Simulation summary

Compound	Symmetry	Theory	Static permittivity
SrBiO$_{3}$	P2$_{1}$/c	DFT (r2SCAN)	30.5
BaY$_{2}$Si$_{3}$O$_{10}$	P2$_{1}$/m	DFT (r2SCAN)	10.0
Tl6TeO6	R-3	DFT (r2SCAN)	26.6
BaLaCuSe$_{3}$	Pnma	r2SCAN and r2SCAN+rVV10	13.7
Mg$_{7}$SiN$_{6}$	Ibam	DFT (r2SCAN)	13.0
BaMgSnTe$_{3}$	P2$_{1}$/m	r2SCAN and r2SCAN+rVV10	20.1
Mn2VF6	P42/mnm	r2SCAN+U and HSE06	6.0
PdSnS	Pca2$_{1}$	DFT (r2SCAN)	32.3
InSe3	P1	r2SCAN and r2SCAN+rVV10	13.7
CeHf3O8	P-1	DFT (r2SCAN)	24.7
SrZn$_{2}$O$_{3}$	Immm	DFT (r2SCAN)	21.4
2H-AgFeO$_{2}$	P6$_{3}$/mmc	r2SCAN+U and HSE06	13.5
Cd$_{2}$GeSiP$_{4}$	I$\bar{4}$	DFT (r2SCAN)	12.7
PtRhF$_{6}$	P$\bar{1}$	r2SCAN and HSE06	5.6
omeiite (OsAs$_{2}$)	Pnnm	DFT (r2SCAN)	29.7
CaCuAs$_{2}$O$_{7}$	P2$_{1}$/c	r2SCAN and HSE06	8.1
Ga2AlAsTe3	Cm	r2SCAN and r2SCAN+rVV10	12.4
BaMn$_{2}$F$_{6}$	P$\bar{3}$1m	r2SCAN+U and HSE06	8.7
FePSe	P21/c	DFT (r2SCAN)	32.4
Pb$_{2}$VO$_{2}$F$_{5}$	P$\bar{1}$	DFT (r2SCAN)	25.1
Mg$_{2}$GaSbN$_{4}$	Pmn2$_{1}$	DFT (r2SCAN)	9.1
GdVO3	P-1	r2SCAN+U and HSE06	17.3
Sr$_{2}$MgP$_{2}$	Ibam	r2SCAN and r2SCAN+rVV10	15.8
NiV3O8	P1	r2SCAN+U and HSE06	27.1